| crystal | case | theory | remark | result |
|---|---|---|---|---|
| interstitial H in amorphous In-Hf oxide (In:Hf = 5:1) | mean over samples | HISS | a learned potential made the glass; not checked against measurements | transition level below conduction band (+1/-1, between each charge's most stable site, counting only the hydride at -1) -0.62 eV |
| a single W adatom on one layer of pseudomorphic Au on Ru(0001) | - | transition-state theory on RPBE with r2SCAN+rVV10's prefactor | not checked against measurements; the adatom is metastable, as it's lower once it enters or rearranges the surface; functionals disagree on its spin; the added element's arrangement is assumed; the prefactor is assumed, and may be tenfold off | rate per path of exchange with a surface atom (25 °C) 4.6e+09 s⁻¹; rate per path of exchange with a surface atom (100 °C) 1.6e+10 s⁻¹; rate per path of exchange with a surface atom (250 °C) 6.7e+10 s⁻¹ |
| gas-phase dissociation Cr(CO)5(NCMe)⁺ → Cr(CO)5 + MeCN⁺ | NCMe: acetonitrile | ωB97M-V//ωB97X-D3(BJ) | not checked against measurements; far from the other functionals; the double hybrid and the other functionals disagree | dissociation energy at 0 K 6.47 eV |
| diamond (carbon) | Ni on a lattice site (NiC), charge 0, spin 1, about C3v symmetry, nucleus: Ni with 4 C at 1.76 to 1.77 Å, part of the defect and with the most spin | HSE06 | transition-metal guests' couplings missed their lab check; the orbital term is left out, and may be large | axial ⁶¹Ni hyperfine coupling b (A∥ = a + 2b) 41.5 MHz |
| HF-modified (5.5 nm⁻²) reconstructed a-SiO2 surface with free OH | recoil ejection of SiF2 from the surface, E_recoil = 19.89 eV applied to SiF2 as a whole along the outward surface normal, 2 Si-O surface bonds, Si 2.10 Å below the topmost atom, 1.45 nm² cell, 0 K, single trajectory, desorbing fragment = kicked atoms and any ligands dragged along, minus those lost | r2SCAN molecular dynamics | a learned potential made the glass | rise of the departing fragment (at 72.84 fs) 3.50 Å; rise of the departing fragment (at 95.34 fs) 4.01 Å; rise of the departing fragment (at 119.34 fs) 4.51 Å; rise of the departing fragment (at 152.34 fs) 5.02 Å |
| rock-salt magnesia | H interstitial defect next to Ga on the Mg site (H_{i}–Ga_{Mg}), charge -2, C3v symmetry, local vibrational mode: the 2nd highest of 2, 2-fold degenerate | r2SCAN | - | harmonic wavenumber 1639 cm-1; harmonic wavenumber (78-site cell, one k-point) 1639 cm-1; harmonic wavenumber (D in place of the defect's H) 1179 cm-1 |
| tetragonal PbZr0.5Ti0.5O3(001) thin film (space group P4mm) with vanadium (001) top and bottom electrodes shorted together | 17 cation planes thick, ending in (Zr,Ti)O2, ordered alloy, bcc V strained to fit the film, abrupt single-domain model | r2SCAN+rVV10 | the same calculation in HSE06 missed its lab check; the electrode is strained by up to 5.3%; carriers spilled into the film in r2SCAN+rVV10, so barriers and fields reflect a pinned band edge, not the interface; electrons in the film probably pin an interface's barrier | electron barrier (interface that the polarization points away from) 0.08 eV; electron barrier (interface that the polarization points toward) -0.16 eV; hole barrier (interface that the polarization points away from) 2.72 eV; hole barrier (interface that the polarization points toward) 2.96 eV |
| subsurface interstitial O under the Al-terminated NiAl(100) surface | the most weakly bound atom of an adsorbed layer of 10.6 O atoms/nm² (7 per cell), with the others left on the surface, most stable site up to 2.15 Å deep | rev-vdW-DF2 | the layer reconstructs the surface, and other reconstructions may be lower; a whole plane shifted sideways, so it may depend on the slab's size; metastable, as a structure with a displaced host atom lies lower | height of O above the clean surface's top atoms 0.26 Å; distance from O to the nearest Al 1.80 Å; distance from O to the nearest Ni 1.95 Å; distance from O to the nearest other O of the layer 2.41 Å; Bader charge of O -1.60 e |
| hydroxylated monoclinic HfO2(-111), with 2.3 terminal OH and 2.3 bridging OH per nm² | surface O atom (bonded to 2 Hf, and to S of the adsorbate; accepting an H bond from O; 0.5 Å below the adsorbate-free surface's top heavy atom) beside reacted SF4 (split into F3S (on O) and F (on Hf)), coverage 0.76 per nm² | PBEsol ΔSCF on r2SCAN+rVV10 geometries | its lab check passed, but had no case like this; other products may be lower | core-level O 1s binding energy (from the vacuum level of the adsorbate-free surface, calibrated to one measured line) 536.31 eV; core-level O 1s binding-energy shift (relative to the substrate's own line) 0.96 eV |
| amorphous In-Zn oxide (In:Zn = 1:2) | Zn atom (bonded to 4 O; 3.18 Å from the defect) at interstitial H (charge -1; as a hydroxyl; nearest metals Zn at 2.5 Å, Zn at 2.6 Å, Zn at 2.7 Å, Zn at 2.8 Å and Zn at 2.9 Å) | r2SCAN | such values missed their lab check; a learned potential made the glass; it may ionize in a larger cell; metals trap two of the electrons, and in HSE06 such forms are almost never as stable as charge +1; includes a lasting rearrangement of the glass | quadrupole coupling C_Q of ⁶⁷Zn -3.8 MHz; field-gradient asymmetry η 0.64 |
| amorphous In-Ga oxide (In:Ga = 2:1) | nearest metal to an H on metal at an O vacancy holding two H (charge +2) | r2SCAN | such values missed their lab check; a learned potential made the glass; some sites include a lasting rearrangement of the glass | size of the quadrupole coupling C_Q of ⁷¹Ga (mean over 5 sites where that is Ga) 19.4 MHz; size of the quadrupole coupling C_Q of ⁷¹Ga (lowest of 5 sites where that is Ga) 13.2 MHz; size of the quadrupole coupling C_Q of ⁷¹Ga (highest of 5 sites where that is Ga) 23.4 MHz; scatter (1σ) of the size of the quadrupole coupling C_Q of ⁷¹Ga (over 5 sites where that is Ga) 4.2 MHz |
| a-Ga-Zn-O (cation ratio Ga:Zn = 5:1) | O atom (bonded to 2 Ga and 1 Zn; 3.39 Å from the defect) at interstitial H (charge -1; as H on metal; nearest metals Ga at 1.6 Å, Zn at 1.9 Å, Ga at 3.0 Å, Ga at 3.2 Å and Ga at 3.2 Å) | r2SCAN | not checked against measurements; a learned potential made the glass; usually not the lowest form at this charge; without the cell's charged background, about 0.2 eV higher per unit of positive charge; with the core hole its sign may differ | initial-state O 1s binding-energy shift (relative to its element's mean in the defect-free film) 0.05 eV; initial-state O 1s binding-energy shift (relative to the same atom without the defect) -0.06 eV |
| RuO4 on hydroxylated β-Ga2O3(010) with 5.8 μ1-OH and 5.8 bridging OH per nm² | adsorbed as the whole molecule, 0.73 per square nanometre | HSE06-D3//r2SCAN+rVV10 | not checked against measurements | adsorption energy (negative if bound) -0.63 eV |
| added fluorine atom in amorphous Ti42Si8N50 | in one cell, at the highest saddle of the easiest endless path, with nearby atoms Ti 2.01, Ti 2.03, Ti 2.07, N 2.30, Ti 2.49 Å away, without zero-point energy | PBEsol on rescaled r2SCAN geometries | not checked against measurements; a most stable site has a host atom moved to another place, and a lower one may have been missed; for H in metallic glasses such barriers are mostly above the measured ones; a learned potential made the glass | activation energy of diffusion 2.51 eV |
| polar Pca2₁ HfO2 containing Be on 3.12% of cation sites together with compensating O-site vacancies on 1.56% of O sites | biaxially strained (+2%) (111) film, single Hf31BeO63 SQS, coherent polarization reversal by exchange of the polar and nonpolar spacer layers | r2SCAN | not checked against measurements | energy of the reversed state relative to the start, with the dopants left in place 2.2 meV per formula unit; spontaneous polarization (half the charge switched along c) 39.0 μC/cm² |
| reaction Ir(cod)(Cp)* → Ir(cyclo[CCHCHCHCH])(cod)* + H* on Ir(111) precovered with 7.4 O per nm² | 1.61 nm² cell, cod: 1,5-cyclooctadiene | rev-vdW-DF2 | this method missed its lab check on clean surfaces' barriers; the barrier may be too high, as the path starts above the reactants' lowest state | activation barrier from the adsorbed reactant 0.86 eV; energy of the transition state less that on the clean surface, both relative to the gas 0.57 eV |